{"formula": "[Sn(C₂O₄)(H₂O)₂] (solvent: water)", "case": "distorted seesaw, singlet, ligand bound by 2 carboxyl O; ligand, in any protonation state: oxalate", "xc": "B3LYP-D4/C-PCM with no outer waters", "shortest tin–carboxyl oxygen bond length [Å]": 2.194, "Sn–O(ligand carboxyl) bond length (max.) [Å]": 2.201, "shortest Sn–OH2 bond length [Å]": 2.502, "longest Sn–OH2 bond length [Å]": 2.513}